DFT results

amorphous Ga2O3, O atom (neighbours Ga at 1.83 Å (which has 4 O), Ga at 1.92 Å (5 O), Ga at 1.93 Å (4 O)), defect-free, quenched sample 2, 1 eV broadening, energy scale calibrated to ZnO's measured peak by r²SCAN with half a core hole (remark: not checked against measurements; a learned potential made the glass) => O K-edge XANES peak height (absolute cross section, peak 1 of 4) 0.91 Mb, cross section at the 2nd of 4 maxima in the O K-edge NEXAFS 0.92 Mb, maximum cross-section of the 3rd of 4 peaks in the O K-edge absorption spectrum 1.30 Mb, O K-edge absorption cross section at the 4th of 4 peaks 0.61 Mb
gaseous TiOCl2, name: dichlorooxotitanium by binary-encounter-Bethe (BEB) theory on Hartree-Fock orbitals with an ωB97M-V threshold (remark: not checked against measurements; Hartree-Fock's electronic state may differ from DFT's) => k_ion (Maxwellian electrons, k_BT = 2 eV) 1.1e-16 m³/s, k_ion (Maxwellian electrons, k_BT = 3 eV) 1.3e-15 m³/s, k_ion (Maxwellian electrons, k_BT = 5 eV) 1.1e-14 m³/s, k_ion (Maxwellian electrons, k_BT = 10 eV) 6.4e-14 m³/s
orthorhombic TiSi in Pnma, interstitial B (B_i) diffusion, parallel to [010], where diffusion is fastest, B2H6 and H2 partial pressures of 1 bar each, dilute-solution approximation, ignoring compound formation by r²SCAN+rVV10 + harmonic transition-state theory on rescaled r²SCAN geometries and vibrations (remark: not checked against measurements; beyond the dilute limit, so only a formal value) => log₁₀[Φ/(atoms m⁻¹ s⁻¹)] at 800 °C 13.2
sinoite (Si2N2O), vacancy-B pair (v_O–B_Si), charge 0, spin 1/2, about C1 symmetry, nucleus: B with 3 N at 1.47 to 1.48 Å, part of the defect, 3.75 Å from the atom with the most spin by DD-PBE0 on HSE06 geometries => ¹¹B isotropic HFCC -0.33 MHz, ¹¹B anisotropic hyperfine constant b (A∥ = a + 2b) 0.68 MHz, e²qQ/h for ¹¹B 3.40 MHz, net spin within the atom's Voronoi cell 0.023 electrons
regular Al-O bond near the interface of Al2O3 on cation-terminated In0.5Ga0.5As(001), 1.3 Å into the amorphous Al2O3 from interface 1, the upper cation-terminated (001) face of In0.5Ga0.5As against Al2O3, total charge 0, reaction: among the atoms of Al-O + H2, a step that breaks Ga-O, O-Al, O-Al and H-H and forms Ga-H, In-O and O-H by RPBE (remark: one path at one site in one model; a more direct path may be much lower; not checked against measurements) => E_TS relative to neutral site + H2(g) 2.47 eV
aqueous-phase scission of the silicon–oxygen bond in Si(OH)2F-OSiH3 (a molecular model for SiO2) by the F⁻ ion, 3 extra explicit H2O, [etchant] = 1 M, associative pathway by ωB97M-V/SMD//B3LYP-D4 (remark: this method missed its lab check) => electronic part (gas phase) of the Gibbs activation barrier at 25 °C 36.2 kJ mol⁻¹, continuum solvation contribution to the Gibbs energy of activation at 25 °C 28.5 kJ mol⁻¹, zero-point correction to the Gibbs free energy barrier at 25 °C -4.3 kJ mol⁻¹, ΔH_therm contribution to ΔG‡(25 °C) -3.5 kJ mol⁻¹, ΔG‡ − ΔH‡ at 25 °C (entropic term, −TΔS‡) 5.1 kJ mol⁻¹
CH2C(OH)CHCO(ads) on Ru(0001) by detailed balance with unit sticking on rev-vdW-DF2 (remark: this method missed its lab check on binding energies) => log10 of the rate constant for desorption in s⁻¹ at 200 °C -17.4, log10 of the rate constant for desorption in s⁻¹ at 300 °C -10.9, log10 of the rate constant for desorption in s⁻¹ at 400 °C -6.4
amorphous mixed oxide of indium, gallium and zinc in the atomic proportions 3:1:1, Zn atom (bonded to 4 O; 2.74 Å from the defect) at an O vacancy holding one H (charge +1; as H on metal; the missing O was bonded to 1 In and 3 Zn; nearest metals In at 2.0 Å, Zn at 2.1 Å, Zn at 2.2 Å, Zn at 2.7 Å and Zn at 3.2 Å) by LAK on r²SCAN geometries (remark: such values missed their lab check; a learned potential made the glass) => ⁶⁷Zn quadrupolar coupling constant C_Q 26.6 MHz